Computed values

TiN(111), with a full layer of O in the places of the next N, and H on one O in three, carrying the product of O-H* + CoCp(CO)2 → O-Co(CO)2* + CpH, reaction Co(CO)2* + H2 → CoH(CO)2* + H* (with that H on an atom that held the fragment), 0.93 nm² periodic slab, gas held at 10 Pa by transition-state theory on rev-vdW-DF2//r2SCAN+rVV10 (remark: not checked against measurements; includes a rearrangement of the surface; the precursor's own reaction is doubtful; the product can fall back, so it assumes a further step that takes 1 s; with estimated vibrations) → base-10 logarithm of the per-site net rate in s⁻¹ at 150 °C, assuming no competing reactions -16.5, base-10 logarithm of the per-site net rate in s⁻¹ at 250 °C, assuming no competing reactions -15.5, base-10 logarithm of the per-site net rate in s⁻¹ at 350 °C, assuming no competing reactions -14.9, base-10 logarithm of the per-site net rate in s⁻¹ at 450 °C, assuming no competing reactions -14.4
amorphous Al$_2$O$_3$ (7.2 OH per nm²) after chemisorption of (ethylcyclopentadienyl)(dimethylpentadienyl)ruthenium as O-Ru(EtCp)* at O-H* sites with release of Hdmpd, H2 adsorbed, 1.11 nm² of surface per supercell by r2SCAN+rVV10 (remark: a bond of the adsorbed molecule is much longer than in the gas; one patch of a glass that a learned potential made; the slab has a lower form) → supercell dipole moment change due to adsorption, positive when the positive end points to the vacuum 0.22 e Å, vibrational zero-point term in the adsorption energy 0.17 eV, harmonic entropy change of adsorption, ΔS$_{ads}$(250 °C, 1 bar) -128 J/(mol K)
hydroxylated (-111) surface of monoclinic HfO$_2$ with terminal and bridging OH coverages of 2.3 and 2.3 nm⁻², respectively, reaction [C6H5N]H* + Ru(EtCp)2 → [C6H5N]Ru(EtCp)* + EtCpH (Ru(EtCp)2 = bis(ethylcyclopentadienyl)ruthenium) at a full inhibitor layer of aniline (bound by aniline + OH* → C6H6N* + H2O; 4.6 per nm²), 1.31 nm² periodic slab, gas held at 10 Pa by transition-state theory on HSE06-D3(BJ)//r2SCAN+rVV10 (remark: not checked against measurements; from a constrained structure, not a true saddle; the final products' energy is unknown; with estimated vibrations) → base-10 logarithm of the per-site net rate in s⁻¹ at 150 °C, assuming no competing reactions -120.1, base-10 logarithm of the per-site net rate in s⁻¹ at 250 °C, assuming no competing reactions -97.4, base-10 logarithm of the per-site net rate in s⁻¹ at 350 °C, assuming no competing reactions -81.9
disordered RuO2 layer on Ru(0001), with 3.8 OH per nm² (a model of ruthenium's native oxide), H2O adsorbed on a full inhibitor layer of acetic acid (bound by AcOH + OH* → C2H3O2* + H2O; 3.8 per nm²), 1.57 nm² cell by r2SCAN+rVV10 (remark: this method missed its lab check on layers' densities and losses; one patch of a glass that a learned potential made) → adsorption energy of the intact molecule, negative when bound -1.34 eV
W(110) surface covered by half a monolayer of oxygen on triply coordinated sites in a (2×1) pattern, reaction Hf(NMe2)4 → Hf(NMe2)3* + NMe2* (Hf(NMe2)4 = tetrakis(dimethylamido)hafnium) at a full inhibitor layer of aniline (bound by aniline → C6H6N* + ½ H2; 3.5 per nm²), less one molecule per cell,, 1.70 nm² periodic slab, gas held at 10 Pa by transition-state theory on r2SCAN+rVV10 (remark: not checked against measurements; from a constrained structure, not a true saddle; with estimated vibrations) → log10(A / s⁻¹) for the reaction from the adsorbed state at 250 °C 8.1, log10 of the rate constant from the adsorbed state in s⁻¹ at 250 °C -2.6
amorphous MoO$_3$ with 4.1 OH/nm² (model of the native oxide on Mo), reaction C4H12NSi* + H2 → C4H13NSi + H* at a full inhibitor layer of bis(dimethylamino)dimethylsilane (bound by SiMe2(NMe2)2 + H* → SiC4H12N* + C2H7N; 2.0 per nm²), 1.46 nm² periodic slab, gas held at 10 Pa by transition-state theory on rev-vdW-DF2//r2SCAN+rVV10 (remark: r2SCAN+rVV10 missed its lab check on layers' densities and losses; from a constrained structure, not a true saddle; one patch of a glass that a learned potential made; with estimated vibrations) → Arrhenius parameter E$_a$ for the rate constant from the adsorbed state at 250 °C 1.76 eV, log10 of the rate constant from the adsorbed state in s⁻¹ at 250 °C -4.8, log10 of the reaction probability per surface collision at 250 °C -17.6
clean (10-10) surface of ruthenium, tetrakis(dimethylamido)hafnium adsorbed, 0.92 nm² of surface per supercell by transition-state theory on rev-vdW-DF2//r2SCAN+rVV10 (remark: this method missed its lab check on desorption; crowded by its periodic images; its electronic state is in doubt; r2SCAN+rVV10's magnetism here may be an artefact) → Arrhenius E$_a$ for molecular desorption at 250 °C 4.06 eV, log10(k$_{des}$/s⁻¹) for molecular desorption at 150 °C -24.7, log10(k$_{des}$/s⁻¹) for molecular desorption at 250 °C -15.4, log10(k$_{des}$/s⁻¹) for molecular desorption at 350 °C -9.2, log10(k$_{des}$/s⁻¹) for molecular desorption at 450 °C -4.7
wurtzite CoO(0001) with 5.7 bridging OH per nm² (a model of cobalt's native oxide), reaction MoO2Cl2 → MoO2Cl* + Cl* at a full inhibitor layer of butylphosphonic acid (bound by BuPO3H2 → PC4H10O3* + H*; 2.8 per nm²), 1.40 nm² cell, gas at 10 Pa by transition-state theory on rev-vdW-DF2//r2SCAN+rVV10 (remark: not checked against measurements; the product can fall back, so it assumes a further step that takes 1 s; this method nearly closes the oxide's gap; with estimated vibrations) → base-10 logarithm of the per-site net rate in s⁻¹ at 250 °C, assuming no competing reactions -7.3, base-10 logarithm of the per-site net rate in s⁻¹ at 400 °C, assuming no competing reactions -8.5, base-10 logarithm of the per-site net rate in s⁻¹ at 550 °C, assuming no competing reactions -9.3